DFT results

[BaCl(H2O)7]⁺(aq), distorted dodecahedral, singlet; ωB97M-V/SMD//B3LYP-D4 with no outer waters; Ba–Cl Wiberg bond index 0.05; Wiberg index of the barium–water bond 0.04